DFT results

crystal  space group  system  functional  remark  result
LiCN4H2O  P-1  -  PBEsol+D3  doubtful  m$_e$* 5.26 m_e
tetragonal Al$_4$HfIr$_5$  #123  -  r2SCAN  -  mean density of states in a window of roughly ±0.2 eV centred on E$_F$ 0.174 states/eV per atom
tetragonal AuTi$_2$V  #123  cadmium incorporated on the gold sublattice (Cd$_{Au}$), substituted fraction x = 1/8  HISS  -  mean density of states in a window of roughly ±0.4 eV centred on E$_F$ 0.721 states/eV per atom
cubic Ba$_2$SnZn  #225  -  MACE-MPA-0+D3(BJ) (machine-learned potential)  -  Hill shear modulus 18.22 GPa; VRH Young's modulus 45.10 GPa; elastic stiffness coefficient c$_{11}$ 46.84 GPa; elastic stiffness coefficient c$_{12}$ 19.63 GPa; elastic stiffness coefficient c$_{44}$ 22.15 GPa; isotropic Poisson ratio (VRH) 0.238